* underdense amorphous InGaZnO₄ of density 5.24 g/cm³, metal atom (of those within 4 Å) whose 1s level changes most at an O vacancy (charge +2): HSE06 on r²SCAN geometries (remark: such values missed their lab check; a learned potential made the glass; some sites include a lasting rearrangement of the glass) gallium-71 quadrupolar coupling magnitude C_Q averaged across 7 sites where the atom is gallium 33.6 MHz, lowest absolute value of e²qQ/h (C_Q) for ⁷¹Ga among 7 such sites occupied by gallium 6.9 MHz, maximum absolute ⁷¹Ga quadrupolar coupling constant C_Q among 7 sites where that atom is Ga 64.6 MHz, 1σ site-to-site scatter of the unsigned ⁷¹Ga quadrupole coupling C_Q (e²qQ/h) for 7 sites where the atom in question is Ga 22.3 MHz